First-principles data

Crystal & Symmetry & Case & Method & Remark & Electron effective mass [m_e] \\
\hline
monoclinic Al3 Ga1 N6 Sc2 & C2/m & - & PBEsol & doubtful & 0.46 \\
Mo1 S1 Te1 & - & isolated sheet & LDA (VWN) & - & 0.65 \\